Simulation summary

Compound  System  Method  Remark  Relative contribution of the named vibration to the band [%]
β-Si3N4(0001) with 6.0 NH2 and 6.0 NH per nm²  band of the rock of CH3 bonded to C (mixed with the C-C stretch of CH3 bonded to C; 2 modes per cell) at the reacting site after the step N-H* + Ru(EtCp)(dmpd) → N-Ru(EtCp)* + Hdmpd (dmpd = 2,4-dimethylpentadienyl), 1.5 nm² cell  r2SCAN+rVV10  the product may have lower forms  37
2×1 reconstruction of clean Si0.25Ge0.75(001)  band of the twist of SiH2 bonded to C and Si (mixed with the bend of SiH bonded to two Ge and Si; rock of CH3 bonded to Si; one mode per cell) at the reacting site after the step SiH3CH3(g) → SiH2CH3* + H* (at the two atoms of one dimer (bare Si and bare Si)), 2.5 nm² supercell  r2SCAN+rVV10  the product may have lower forms  47
a-SiO2 (4.1 OH/nm²)  band of the bend of OH bonded to Si (mixed with the Si-O stretch of OH bonded to Si; the higher in wavenumber of 2 such; one mode per cell) at the reacting site before the step O-H* + O-HfCl3* → (O)2HfCl2* + HCl (earlier: HfCl4 binds at O-H and loses Cl as HCl), 1.5 nm² supercell  r2SCAN+rVV10  one small patch, and a learned potential made the glass  63
adsorbate-free Si(001)-(2x1)  band of the Si-Ge stretch of GeH2 bonded to C and Si (mixed with the motion of the slab's own bonds; rock of GeH2 bonded to C and Si; one mode per cell) at the reacting site after the step GeH3CH3(g) → GeH2CH3* + H* (at the two atoms of one dimer (bare Si and bare Si)), 2.4 nm² supercell  r2SCAN+rVV10  the product may have lower forms; less sure, as it couples to atoms that were held  30
a-InGaZnO4 (6.9 OH/nm²)  band of the Ga-O stretch of O bonded to Ga and Mo (mixed with the Mo-O stretch of O bonded to Ga and Mo; one mode per cell) at the reacting site before the step O-MoO2Cl* + H2O → O-MoO2(OH)* + HCl (earlier: MoO2Cl2 binds at O-H and loses Cl as HCl), 1.2 nm² supercell  r2SCAN+rVV10  one small patch, and a learned potential made the glass; less sure, as it couples to atoms that were held  65
bare Ir(111) surface  band of the skeletal bend at CH bonded to two C and Ru (the higher in wavenumber of 2 such; one mode per cell) at the reacting site after the step Ru(EtCp)2 → C14H17Ru* + H* (Ru(EtCp)2 dissociates at a C-H bond of an ethyl's CH3), 1.0 nm² supercell  r2SCAN+rVV10  the product may have lower forms  19
bare Ru(0001) surface  band of the skeletal bend at C bonded to O and Ru (mixed with the skeletal bend at Ru bonded to C and 9 Ru; 2 modes per cell) at the reacting site after the step Ni(CO)4 → Ni(CO)3* + CO*, 1.0 nm² supercell  r2SCAN+rVV10  the product may have lower forms  73
HfO2(-111) (monoclinic, hydroxylated, terminal OH 2.3/nm², bridging OH 2.3/nm²)  band of the torsion of OH bonded to Hf (mixed with the motion of the slab's own bonds; one mode per cell) at the reacting site before the step O-H* + TiCl4 → O-TiCl3* + HCl, 1.3 nm² supercell  r2SCAN+rVV10  less sure, as it couples to atoms that were held  63
Ge(100)-(2×1), with one H on each dimer atom  band of the wag of CH2 bonded to C and N (mixed with the umbrella of CH3 bonded to C; one mode per cell) at the reacting site after the step Ge-H* + Hf(NEtMe)4 → Ge-NEtMe* + HfH(NEtMe)3, 1.3 nm² cell  r2SCAN+rVV10  the product may have lower forms  61